[HSE06 on r²SCAN geometries] amorphous In-Ga-Zn oxide (In:Ga:Zn = 3:2:1), O atom (bonded to 3 In and 1 Zn; 2.55 Å from the defect) at an O vacancy holding two H (charge 0; as two H on metals; the missing O was bonded to 2 In and 1 Ga; nearest metals Ga at 2.0 Å, In at 2.0 Å, In at 2.2 Å, Ga at 3.2 Å and Ga at 3.4 Å) (remark: such values missed their lab check; a learned potential made the glass; the sign means little, as η is near 1): quadrupole coupling C_Q of ¹⁷O = 1.43 MHz
[B3LYP-D4/C-PCM] second transition state in the aqueous cleavage of the Zn-O bond of Zn(OH)(H2O)2-OZn(OH)(H2O)2 (a cluster model of an oxide of In, Ga, Zn or Sn, such as IGZO or ITO) by HF2⁻ with NH4⁺, 3 further explicit waters, etchant at 1 mol/L, its parts already together, a path on which the metal first binds the new group; at this point: Zn-O breaks: magnitude of the imaginary frequency = 94 cm-1
[DFT-HSE06] tetragonal (P42/nmc) HfO2:La,F with La at a cation-site fraction of 12.5% and F at an anion-site fraction of 6.25%, stress-free, Hf28La4O60F4 SQS supercell, one configuration (remark: not checked against measurements; the tetragonal cell is distorted, and is tetragonal only on average): mean optical permittivity = 4.29
[r²SCAN on r²SCAN+rVV10 geometries] bare Si(111) reconstructed 2×2 with adatoms and rest atoms, surface Si atom (bonded to 3 Si, and to C of the adsorbate; 1.2 Å below the adsorbate-free surface's top heavy atom) beside reacted acetic acid (inserted into a surface Si-Si bond), adsorbed at an areal density of 0.65/nm² (remark: the real surface's full reconstruction is left out; other products may be lower): Bader charge of Si (ground state) = 0.59 e, Bader charge of Si (with the core hole, counting its charge) = -0.79 e
[HSE06 ΔSCF on r²SCAN+rVV10 geometries] hydroxylated (0001) surface of α-Al2O3 with a bridging OH density of 15.3 nm⁻², O atom (in a molecule with no bond to the surface; bonded to H and C; donating an H bond to O) of intact adsorbed EtCOOH, adsorbed at an areal density of 0.73/nm² (remark: not checked against measurements): core-level O 1s binding-energy shift (relative to O bonded to H and C in gaseous EtCOOH) = -2.52 eV
[transition-state theory on r²SCAN+rVV10] non-crystalline SiC hydrogenated to 42 at.% H (cell formula Si40C44H60), reaction Si-C + HBr → Si-Br + H-C of one molecule with one Si-C bond, at one 1.88 Å bond picked as typical, with the attacked Si bonded to 3 C and 1 Si, and the leaving C to 2 H and 2 Si at angles of 101°, 113° and 116° to the bond (remark: not checked against measurements; the glass is a bond-switching model; other bonds change too; may be several orders of magnitude too high; a higher saddle may lie on the way; no tunnelling or back reaction): log10 of the rate constant in s⁻¹ (once the molecule is beside the bond, 25 °C) = 6.3, log10 of the rate per bond in s⁻¹ (in equilibrium with the gas at 1 bar, 25 °C) = -30.7
[r²SCAN+rVV10] fluorinated monoclinic HfO2(001), with 7.6 bridging F per nm², surface F atom (bonded to 2 Hf, and to Hf of the adsorbate; level with the adsorbate-free surface's top heavy atom) beside intact adsorbed HfCp(NMe2)3, coverage 0.95 per nm² (remark: one of several forms of this termination; the surface is metastable, as it has a lower form): shortest bond length F-Hf = 2.14 Å, longest bond length F-Hf = 2.16 Å, bond length F-Hf (to the adsorbate) = 2.41 Å
[RPBE on r²SCAN geometries] cobalt disilicide (CoSi2) [Fm-3m], Ca diffusing by the vacancy mechanism, at a Si lattice site with a paired Si vacancy, rich limits bounded by the pure elements or by spontaneously forming vacancies, no competing compounds included (remark: the same calculation in r2SCAN missed its lab check; an upper bound; diffusion in real samples may be far faster): activation energy of diffusion with equilibrium vacancies (Co-rich) = 1.55 eV, activation energy of diffusion with equilibrium vacancies (Si-rich) = 2.17 eV
[DFT-r2SCAN] hafnium silicate (HfSiO4) [I4_1/amd], point defect Ag_i: distance from the Ag atom to its nearest neighbour, O (charge +3) = 1.94 Å, distance from the Ag atom to its nearest neighbour, O (charge +2) = 2.02 Å, distance from the Ag atom to its nearest neighbour, O (charge +1) = 2.13 Å, distance from the Ag atom to its nearest neighbour, O (charge -1) = 2.26 Å
[rev-vdW-DF2] the reaction Ir(acac)3(g) + 3/2 SiH4(g) → Ir(s) + 3/2 SiH3OC(CH3)(CHC(CH3)(O))(g) + 3 C2H4(g) + 3/2 CO2(g), acac: acetylacetonate (remark: this method missed its lab check, putting depositions too far uphill): electronic reaction energy = 0.48 eV, reaction free energy with each gas at 1 bar (200 °C) = -2.55 eV, reaction free energy with each gas at 1 bar (300 °C) = -3.15 eV, reaction free energy with each gas at 1 bar (400 °C) = -3.74 eV
[DD-PBE0] O interstitial in 3:1:1 (In:Ga:Zn) amorphous In-Ga-Zn oxide, where, in charge state 0, a peroxide bond joins an O lying 1.99 Å from Zn and 2.18 Å from In to an O lying 2.15, 2.24 and 2.64 Å from three In atoms, EF at the conduction band bottom, referenced to half the energy of O2 (remark: a learned potential made the glass; not checked against measurements, and a related check on crystals missed; one site in one model; includes a lasting rearrangement of the glass): formation energy (charge -2) = -1.05 eV
[harmonic transition-state theory on rev-vdW-DF2] dissociation of adsorbed MoO2Br2 into adsorbed MoOBr2 and O on the Cl-covered, Si-terminated Mo3Si(110) surface (7.4 Cl nm⁻²), periodic surface cell of 1.35 square nanometres (remark: this method missed its lab check on clean surfaces' barriers; the saddle has no imaginary mode on a rigid slab; the layer rearranges into a higher form than its reference, and a lower one may exist; may be too fast, as any rise to the separated fragments isn't counted): log10 of the reaction probability per collision from the gas (300 °C, if the layer doesn't block it) = -0.9
[RPBE ΔSCF on r²SCAN+rVV10 geometries] uncovered (110) face of molybdenum, W atom (in Cl2W; bonded to 2 Cl, and to 4 Mo of the surface) of reacted WCl6 (split into Cl2W (on Mo) and 4 × Cl (on Mo)), adsorbed at an areal density of 0.89/nm² (remark: not checked against measurements; other products may be lower; less sure for a transition metal in a compound): core-level W 4f7/2 binding-energy shift (relative to W bonded to 6 Cl in gaseous WCl6, after adding the adsorbate-free surface's work function) = -7.04 eV
[r²SCAN+rVV10] tetragonal Hf0.5Zr0.5O2 in P42/nmc with Sr at 3.12% of the cation sites, compensating O vacancies at 1.56% and non-compensating O vacancies at 3.12% of the O sites, stress-free, Zr16Hf15SrO61 SQS supercell, one configuration (remark: the tetragonal cell is distorted, and is tetragonal only on average): effective coordination number of Sr = 7.5, mean bond length of Sr = 2.511 Å, effective coordination number of Hf = 6.6, mean bond length of Hf = 2.130 Å, effective coordination number of Zr = 6.4, mean bond length of Zr = 2.156 Å
[r²SCAN+rVV10] single cesium atom on free-standing graphene with a V2(555-777) defect, transition state for permeation through the layer: distance from the sheet's mid-plane = 0.12 Å, Bader charge of Cs = 0.88 e, Hirshfeld moment of Cs = 0.15 μB, net spin moment = 1 μB, shortest Cs-C distance = 2.24 Å, deformation energy of the sheet = 11.62 eV
[ωB97X-D3(BJ)] gaseous Cr(C6H6)(CO)3⁺, doublet, cation of: (benzene)tricarbonylchromium: Hirshfeld charge on the Cr atom = 0.33 e, Hirshfeld charge on the benzene ligand = 0.51 e, least positive Hirshfeld charge on one carbonyl ligand = 0.04 e, most positive Hirshfeld charge on one carbonyl ligand = 0.06 e, Hirshfeld spin population on the Cr atom = 0.82, Hirshfeld spin population on the benzene ligand = 0.06